crystal & space group & theory & net magnetization [μ_B/atom] \\
\hline
Lu3PS3 & Pmmm & DFT-r2SCAN & 0.00 \\
MgMnO3 & R3c & DFT-r2SCAN & 0.60 \\
Tl2ZnBr4 & P212121 & r2SCAN+rVV10 & 0.00 \\
Ba3In2O5Br & P4/mmm & r2SCAN+rVV10 & 0.00 \\